DFT results

DFT-r2SCAN gives SrLuAgSe3 (space group C2/m) an avg. distance from Lu to its 6 NNs of 2.835 Å.